At the DFT (r2SCAN) level, Sr<sub>3</sub>PbO<sub>4</sub> (I-43m) shows a crystal density of 6.34 g/cm3, an energy relative to competing phases of 14 meV per atom and a cohesive energy of the solid of 4.96 eV per atom.
At the r2SCAN+rVV10 level, In2SeS2 (I41md) shows a crystal density of 4.10 g/cm3, an energy relative to competing phases of 70 meV per atom and a cohesive energy of the solid of 3.50 eV per atom.
At the r2SCAN+rVV10 level, Mg<sub>3</sub>H<sub>4</sub>O (P-3m1) shows a crystal density of 1.84 g/cm3, an energy relative to competing phases of 66 meV per atom and a cohesive energy of the solid of 3.10 eV per atom.
At the DFT (r2SCAN) level, Cu13Al2SnS16 (Cm) shows a crystal density of 4.42 g/cm3, an energy relative to competing phases of 104 meV per atom, a cohesive energy of the solid of 3.78 eV per atom and a DOS at E<sub>F</sub> of 0.16 per eV per atom.
At the DFT (r2SCAN) level, MnIr<sub>3</sub>Al<sub>2</sub> (P-3m1) shows a crystal density of 13.93 g/cm3, an energy relative to competing phases of -2 meV per atom, a cohesive energy of the solid of 6.16 eV per atom and a DOS at E<sub>F</sub> of 0.23 per eV per atom.
According to r2SCAN+U, cobalt pyrovanadate (P2<sub>1</sub>/c) has a crystal density of 4.28 g/cm3 and an energy relative to competing phases of -8 meV per atom.
According to r2SCAN+rVV10, Cu<sub>4</sub>S<sub>5</sub> (R3m) has a crystal density of 4.57 g/cm3, an energy relative to competing phases of 32 meV per atom, a cohesive energy of the solid of 3.78 eV per atom and a DOS at E<sub>F</sub> of 0.34 per eV per atom.
At the r2SCAN+rVV10 level, W(TeO<sub>3</sub>)<sub>3</sub> (P6<sub>3</sub>) shows a crystal density of 6.58 g/cm3, an energy relative to competing phases of 57 meV per atom and a cohesive energy of the solid of 4.62 eV per atom.
According to r2SCAN+rVV10, ordered AlAs<sub>0.25</sub>P<sub>0.75</sub> (Amm2) has a crystal density of 2.73 g/cm3, an energy relative to competing phases of 5 meV per atom and a cohesive energy of the solid of 4.28 eV per atom.
At the DFT (r2SCAN) level, ScTc<sub>2</sub> (P6<sub>3</sub>/mmc) shows a crystal density of 7.93 g/cm3, an energy relative to competing phases of 10 meV per atom, a cohesive energy of the solid of 5.82 eV per atom and a DOS at E<sub>F</sub> of 0.91 per eV per atom.
According to DFT (r2SCAN), lanthanum disilicate (Pnma) has a crystal density of 4.59 g/cm3, an energy relative to competing phases of 19 meV per atom and a cohesive energy of the solid of 6.84 eV per atom. Measurements on La2Si2O7 (monoclinic, P21/c) find a density of 4.85 g/cm³.
At the r2SCAN+rVV10 level, Nd<sub>2</sub>ScInO<sub>6</sub> (P31m) shows a crystal density of 6.16 g/cm3 and an energy relative to competing phases of 55 meV per atom.
According to r2SCAN+rVV10, BaAg (P6<sub>3</sub>/mmc) has a crystal density of 4.97 g/cm3 and a cohesive energy of the solid of 2.90 eV per atom. Experiment gives BaAg (FeB type, Pnma) a density of 5.68 g/cm³ (X-ray diffraction).
According to DFT (r2SCAN), SrSn<sub>2</sub>Bi (P4/mmm) has a crystal density of 7.40 g/cm3, an energy relative to competing phases of 120 meV per atom, a cohesive energy of the solid of 3.04 eV per atom and a DOS at E<sub>F</sub> of 0.65 per eV per atom.
At the DFT (r2SCAN) level, CoBe<sub>8</sub>Ga (R-3m) shows a crystal density of 3.77 g/cm3, an energy relative to competing phases of 126 meV per atom, a cohesive energy of the solid of 3.78 eV per atom and a DOS at E<sub>F</sub> of 0.24 per eV per atom.
According to r2SCAN+rVV10, Bi<sub>4</sub>As<sub>3</sub>Te (Pm) has a crystal density of 8.43 g/cm3, an energy relative to competing phases of 66 meV per atom, a cohesive energy of the solid of 2.74 eV per atom and a DOS at E<sub>F</sub> of 0.38 per eV per atom.